First-principles data

Crystal  Space group  Case  Functional  Remark  Result  expt.
ZrO2  Pca21  (100) surface, 10.6 Å film  PBE  doubtful: the cells may differ in a second way, such as a distortion that only some of them made, so their differences needn't come from the stated change  ionization energy 7.07 eV  -
Sn₅SiC₆  P31m  N replacing C (site 3 of 3), 1 in every 18 substituted  PBE  doubtful: it includes the strain energy of another functional's geometry  substitutional energy -0.14 eV  -
Heusler VMn₂Al  -  Ga replacing Al, 12.5% Ga doping  PW91  doubtful: the average over energy may be far from the value at the Fermi level itself, and can even change the other way  spin polarization around the Fermi energy -70.63 %  -
stage-2 LiC₁₂  -  sheet, 2L  PBE+D3(BJ)  -  calculated energy gap 0.00 eV  bulk LiC12 (P6/mmm): band gap 0 eV (a metal, no gap)
tetradymite-type Sb2SeTe2  R-3m  sheet, 3 layers  PBE+D3(BJ)  -  mean NN distance 2.978 Å; vertical height h between the lowest and highest atoms 26.65 Å; average interlayer spacing 9.806 Å  -
ScSb3Se4Te2  Cm  neutral Sc interstitial, 30-atom cell  PBE+D3(BJ)  doubtful: the k-points may have missed a band edge, or a crossing of bands  calculated largest eigenvalue gap in the neighborhood of the Fermi level 0.263 eV  -
ZrTiO4  I41/a  (001) surface, 7.8 Å film  PBE  doubtful: it includes the strain energy of another functional's geometry  specific surface energy 0.74 J/m^2  -
ScNbB₂ (100)  Pmn2₁  t_film = 7.9 Å  PBE  -  workfunction 3.50 eV  -
Mg₂Zn (101̄0)  P6̄2m  t_film = 9.3 Å  PET-OMat-S (machine-learned potential)  -  specific surface energy 0.62 J/m^2  -
bcc Ta  -  Hf on a lattice site, 6.25% Hf doping  r2SCAN  -  density of electronic states g(E) within roughly 0.4 eV on either side of the Fermi level 1.268 states/eV per atom  -
Pb₄CdSTe₄ (112̄0)  R3m  t_film = 8.8 Å  SCAN  -  ionization energy 4.96 eV  -
spinel Mn2TiO4  Fd-3m  -  LDA  not the ground state; doubtful: it includes the strain energy of another functional's geometry  formation energy -2.33 eV per atom  Mn2TiO4 (tetragonal, P4122): formation enthalpy -1750 kJ/mol (298 K)